crystal  space group  case  theory  remark  ΔE_sub [eV]
cobalt nickel silicide (Co3NiSi8)  Pmmm, orthorhombic  Fe substituting for Co (site 2 of 2), 1 of 6 replaced  MACE-MPA-0 (machine-learned potential)  -  0.6
cubic Laves phase HfW2  -  Re substituting for W, 1 of 16 replaced  LAK  doubtful: it includes the strain energy of another functional's geometry  -0.7
Y2CoAgBi2  R3m  Hf substituting for Y (next to 1 Co), 1 in 8  PBE  doubtful: it includes the strain energy of another functional's geometry  1.6
ordered HgS0.5Se0.5  P3m1, trigonal  Br substituting for Se, 1 of 9 replaced  PBEsol  -  -0.2
BaFe2Al9  P6/mmm  Co substituting for Fe, 1 in 4  LAK  doubtful: it includes the strain energy of another functional's geometry  -1.3
GaAl3N4  Pm  Mg substituting for Al (site 1 of 3), 1 in 12  r2SCAN  -  3.5
stannite Cu2HgSiTe4  -  Al substituting for Si, 1 of 4 replaced  LDA  doubtful: it includes the strain energy of another functional's geometry  -0.9
YLuO3  P3m1  Ti substituting for Y, 1 in 6  PBE  -  2.6
ordered Si2.5Ge0.5N4  Pm, monoclinic  C substituting for N (site 5 of 8), 1 of 16 replaced  PBE+D3  doubtful: it includes the strain energy of another functional's geometry  3.4
Ta5Si3  Fmmm  Sb substituting for Si (10-fold site), 1 in 12  SevenNet-0 (machine-learned potential)  -  1.1
ScBiSb2Se6  -  Mn substituting for Sc in a sheet, 1 of 4 replaced  PET-OMat-S (machine-learned potential)  -  3.3
BaSr2Hf3O9  P4/mmm  F substituting for O (site 2 of 4), 1 in 18  RPBE  doubtful: it includes the strain energy of another functional's geometry  1.3
rubidium lanthanum sulfide (RbLaS2)  R-3m, rhombohedral  Y substituting for La, 1 of 7 replaced  PET-OMat-S (machine-learned potential)  -  0.2
SiGe  I212121  Sb substituting for Si (site 2 of 2), 1 in 16  PET-OMAD-S (machine-learned potential)  -  0.8
KNa2BN2  I4/mmm, tetragonal  Cu substituting for Na, 1 of 10 replaced  r2SCAN  -  1.4
NiB  Cmcm  Co substituting for Ni, 1 in 12  MACE-MPA-0 (machine-learned potential)  -  -0.2
ordered Ge0.4Si0.6  Cm, monoclinic  Mg substituting for Si (next to 1 Ge and 3 Si), 1 of 18 replaced  PBEsol  -  1.8
NbWSSe3  P3m1, trigonal  I substituting for S, 1 of 4 replaced  PBE+D3(BJ)  -  1.2
ordered AlP0.25As0.75  R3m, rhombohedral  Si substituting for Al (site 1 of 4), biaxially strained by +3% in the (0001) plane ({111} in cubic notation), substituted fraction 1/16  PBEsol  -  1.6
ordered Ba0.5Sr0.5Zr0.5Ti0.5O3  P42/m, tetragonal  Hf substituting for Zr, 1 of 4 replaced  r2SCAN  doubtful  -0.3
WMo3N4  P-6m2  C substituting for N (next to 6 Mo), 1 in 16  LDA  -  1.0
B2 RuSi  -  Ge substituting for Si, 1 of 16 replaced  PBEsol  -  0.8
lutetium tantalum oxide (LuTaO4)  P2/c, monoclinic  Sc substituting for Lu, 1 of 4 replaced  PBEsol  doubtful: it includes the strain energy of another functional's geometry  0.2
AlB2-type MnB2  -  Ni substituting for Mn, 1 of 8 replaced  PBE  -  1.7
ordered MoS0.75Se0.5Te0.75  P3m1, trigonal  Fe substituting for Mo (site 2 of 4), 1 of 12 replaced  MACE-MPA-0+D3(BJ) (machine-learned potential)  -  1.4
yttrium scandium indium nitride (YSc2InN4)  I4/mmm, tetragonal  Ga substituting for Sc, 1 of 8 replaced  LDA  doubtful: it includes the strain energy of another functional's geometry  4.5
BaCu2As2  I4/mmm  Pd substituting for Cu, 1 in 10  r2SCAN  -  -0.5
In5AlAs6  P1  Pb substituting for In (site 2 of 5), 1 in 10  PBEsol  doubtful: it includes the strain energy of another functional's geometry  1.1
4H-BaRuO3  -  Zr substituting for Ru, 1 of 8 replaced  SevenNet-l3i5 (machine-learned potential)  -  -6.9
InGa2Al3P6  Cm  Zn substituting for Ga (site 2 of 2), 1 in 6  PBE+D3(BJ)  doubtful: it includes the strain energy of another functional's geometry  0.9
barium gallium hydride (BaGa2H2)  P-3m1, trigonal  F substituting for H, 1 of 12 replaced  PBEsol+D3  doubtful: it includes the strain energy of another functional's geometry  -3.7
TiSi2  C2/c  In substituting for Si (12-fold site), 1 in 20  PBE  doubtful: it includes the strain energy of another functional's geometry  1.5